When Sr4GeP4 (space group P42/nmc) is calculated with HSE06 hybrid DFT, the theoretical band gap is 1.0 eV.
We ran r2SCAN meta-GGA on Pd4Pt2B (space group Fddd) and found that its theoretical band gap is 0.0 eV.
We ran r2SCAN meta-GGA on Mg3Rh2Ag2 (space group Cmmm) and found that its theoretical band gap is 0.0 eV.
When BaAg(CO3)2 (space group C2/c) is calculated with r2SCAN meta-GGA, the theoretical band gap is 0.5 eV.